First-principles data

compound	symmetry	theory	Reuss bulk modulus at 300 K from dispersion-corrected r2SCAN [GPa]
Ba2CdTe3	Pnma	r²SCAN+rVV10, Reuss's bound at 300 K	30.8